{"formula": "BaYF5", "sg": "C2/c", "case": "holes", "xc": "HSE06 with spin–orbit coupling", "remark": "The holes are so heavy that they may hop rather than move in bands, which the calculation assumes", "maximum PF/τ at 900 K [×10¹⁰ W/(m K² s)]": 11}
{"formula": "TlAlMo2O8 (thallium aluminum molybdate)", "sg": "P-3m1, #164", "case": "holes", "xc": "HSE06 with spin–orbit coupling", "maximum PF/τ at 300 K [×10¹⁰ W/(m K² s)]": 15, "maximum PF/τ at 600 K [×10¹⁰ W/(m K² s)]": 21}
{"formula": "Y2ZnS4", "sg": "Pnma, #62", "case": "electrons", "xc": "r²SCAN with spin–orbit coupling", "maximum PF/τ at 900 K [×10¹⁰ W/(m K² s)]": 37}
{"formula": "CuIn2PS2", "sg": "I-4m2, #119", "case": "holes", "xc": "HSE06 with spin–orbit coupling", "maximum S²σ/τ at 300 K for abs(S) ≥ 100 μV/K [×10¹⁰ W/(m K² s)]": 14}
{"formula": "C4H12CaO10", "sg": "P-1, #2", "case": "holes", "xc": "HSE06 with spin–orbit coupling", "remark": "The holes are so heavy that they may hop rather than move in bands, which the calculation assumes", "maximum PF/τ at 300 K [×10¹⁰ W/(m K² s)]": 7.2, "maximum PF/τ at 600 K [×10¹⁰ W/(m K² s)]": 8.2, "maximum PF/τ at 900 K [×10¹⁰ W/(m K² s)]": 7.3}
{"formula": "quaternary Heusler TiFeCoAl", "case": "holes", "xc": "HSE06 with spin–orbit coupling", "maximum PF/τ at 300 K [×10¹⁰ W/(m K² s)]": 10, "maximum PF/τ at 600 K [×10¹⁰ W/(m K² s)]": 30, "maximum PF/τ at 900 K [×10¹⁰ W/(m K² s)]": 62}
{"formula": "Bi3AsTe6", "sg": "R3m, #160", "case": "electrons", "xc": "r²SCAN with spin–orbit coupling", "remark": "The undoped crystal's own electrons and holes change the coefficient by 10 μV/K or more up to 10¹⁹ per cm³ at 300 K, up to 10¹⁹ at 600 K and up to 10²⁰ at 900 K, and the second set's often at heavier doping and lower temperature too. Those values, of which some even have their sign reversed, hang on the gap, and on giving electrons and holes the same relaxation time. r2SCAN usually makes a gap too narrow. HSE06 gives these bands a gap of 0.07 eV", "maximum PF/τ at 600 K [×10¹⁰ W/(m K² s)]": 13, "maximum PF/τ at 900 K [×10¹⁰ W/(m K² s)]": 28}
{"formula": "Sb4O5Br2", "sg": "P21/c, #14", "case": "holes", "xc": "HSE06 with spin–orbit coupling", "maximum PF/τ at 300 K [×10¹⁰ W/(m K² s)]": 11, "maximum PF/τ at 600 K [×10¹⁰ W/(m K² s)]": 25, "maximum PF/τ at 900 K [×10¹⁰ W/(m K² s)]": 37}
{"formula": "α-BaCaAlF7", "case": "holes", "xc": "HSE06 with spin–orbit coupling", "remark": "The holes are so heavy that they may hop rather than move in bands, which the calculation assumes", "maximum PF/τ at 300 K [×10¹⁰ W/(m K² s)]": 1.1, "maximum PF/τ at 600 K [×10¹⁰ W/(m K² s)]": 0.77, "maximum PF/τ at 900 K [×10¹⁰ W/(m K² s)]": 1.3}
{"formula": "ordered Hg0.5Zn0.5Se", "sg": "Pna21, #33", "case": "holes", "xc": "HSE06 with spin–orbit coupling", "maximum S²σ/τ at 600 K for abs(S) ≥ 100 μV/K [×10¹⁰ W/(m K² s)]": 15}
{"formula": "Ca3InP3", "sg": "Pnma, #62", "case": "electrons", "xc": "r²SCAN with spin–orbit coupling", "maximum S²σ/τ at 300 K for abs(S) ≥ 100 μV/K [×10¹⁰ W/(m K² s)]": 5.5}
{"formula": "Cd2OS", "sg": "I-42d", "case": "holes", "xc": "HSE06 with spin–orbit coupling", "maximum PF/τ at 300 K [×10¹⁰ W/(m K² s)]": 8.8, "maximum PF/τ at 600 K [×10¹⁰ W/(m K² s)]": 30, "maximum PF/τ at 900 K [×10¹⁰ W/(m K² s)]": 48}
{"formula": "HfAl4C4", "sg": "P-3m1", "case": "electrons", "xc": "r²SCAN with spin–orbit coupling", "remark": "The undoped crystal's own electrons and holes change the coefficient by 10 μV/K or more up to 10²⁰ per cm³ at 300 K, up to 10²¹ at 600 K and up to 10²¹ at 900 K, and the second set's often at heavier doping and lower temperature too. Those values, of which some even have their sign reversed, hang on the overlap, and on giving electrons and holes the same relaxation time. r2SCAN can close a real gap", "maximum PF/τ at 300 K [×10¹⁰ W/(m K² s)]": 0.29, "maximum PF/τ at 600 K [×10¹⁰ W/(m K² s)]": 1.1, "maximum PF/τ at 900 K [×10¹⁰ W/(m K² s)]": 2.1}
{"formula": "cubic titanium disulphide", "sg": "Fd-3m, #227", "case": "holes", "xc": "HSE06 with spin–orbit coupling", "maximum PF/τ at 300 K [×10¹⁰ W/(m K² s)]": 7.5, "maximum PF/τ at 600 K [×10¹⁰ W/(m K² s)]": 27, "maximum PF/τ at 900 K [×10¹⁰ W/(m K² s)]": 51}
{"formula": "Cu2P7", "sg": "C2/m, #12", "case": "electrons", "xc": "r²SCAN with spin–orbit coupling", "remark": "The undoped crystal's own electrons and holes change the coefficient by 10 μV/K or more up to 10¹⁹ per cm³ at 900 K, and the second set's often at heavier doping and lower temperature too. Those values hang on the gap, and on giving electrons and holes the same relaxation time. r2SCAN usually makes a gap too narrow", "maximum PF/τ at 900 K [×10¹⁰ W/(m K² s)]": 33}
{"formula": "YAg2ScO4", "sg": "P-3m1, #164", "case": "electrons", "xc": "r²SCAN with spin–orbit coupling", "maximum S²σ/τ at 900 K for abs(S) ≥ 100 μV/K [×10¹⁰ W/(m K² s)]": 20}